DFT results

1. orthorhombic TiMoAl2 (space group Amm2, no. 38): GGA-PBEsol formation energy -0.2 eV per atom
2. SnO, 2D form, +6% in-plane biaxial strain: DFT-LDA computed band gap 2.1 eV
3. trigonal W3MoSSe7 (space group P3m1, no. 156), +1% biaxial strain parallel to (0001): r²SCAN+rVV10 CBM effective mass 0.46 m₀
4. tetragonal HfNb4N5 (space group I4/mmm, no. 139): r2SCAN meta-GGA electronic density of states near the Fermi level (within about 0.2 eV) 0.351 states/eV per atom